Simulation summary

Crystal; Case; Functional; Remark; Adsorption energy (negative if bound) [eV]
MeSH adsorbed on TiN(111), with a full layer of O in the places of the next N, and H on one O in three; 1.08 intact molecules per nm²; vdW-DF2; "not checked against measurements; an idealized termination"; -0.51